Simulation summary

Crystal, Space group, Functional, γ_surf [J m-2]
MgBe2(PO4)2(001), C2/c, r²SCAN, 0.56